Computed values

Compound & Symmetry & System & Method & Remark & Surface energy [J/m²] \\
\hline
Zr2AuAl2 & P4/mbm & (100) surface, 19.7 Å film & DFT-PBEsol & - & 1.99 \\
PdAuAl4 & P4/mmm & (101) surface, 3.4 Å film & optB88-vdW & doubtful: it includes the strain energy of another functional's geometry & 1.07 \\
In$_3$BiSe (100) surface & P2$_1$/m, monoclinic & 13.0 Å film & DFT (LDA) & doubtful: it includes the strain energy of another functional's geometry & 0.53 \\
GaSiO$_3$ (10$\bar{1}$0) surface & P$\bar{3}$1m, trigonal & 8.1 Å film & vdW-DF2 & doubtful: it includes the strain energy of another functional's geometry & 1.09 \\
NaIBr$_2$ (11$\bar{2}$0) surface & P6$_3$/mmc, hexagonal & 6.9 Å film & DFT-PBEsol & - & 0.10 \\
Rb$_2$MgHF$_3$ (100) surface & Immm, orthorhombic & 6.1 Å film & SevenNet-0 (machine-learned potential) & - & 0.37 \\
hafnia (100) surface & P4$_2$/nmc, tetragonal & 3.6 Å film & DFT (r2SCAN) & doubtful: the cells may differ in a second way, such as a distortion that only some of them made, so their differences needn't come from the stated change & 1.12 \\
NiSn$_2$ (010) surface & Pnma, orthorhombic & 8.0 Å film & DFT (r2SCAN) & - & 0.83 \\
InGeI3 & Cmcm & (110) surface, 16.5 Å film & DFT (LDA) & doubtful: it includes the strain energy of another functional's geometry & 0.25 \\
Heusler ScPd2In & Fm-3m & (110) surface, 9.2 Å film & hybrid DFT (HSE06) & doubtful: it includes the strain energy of another functional's geometry & 1.21 \\
Hf$_2$TiMoN$_2$ (010) surface & Amm2, orthorhombic & 7.5 Å film & hybrid DFT (HSE06) & doubtful: it includes the strain energy of another functional's geometry & 2.65 \\
La4SnSe3 & I4/mmm & (100) surface, 15.4 Å film & vdW-DF-C09 & doubtful: it includes the strain energy of another functional's geometry & 0.80 \\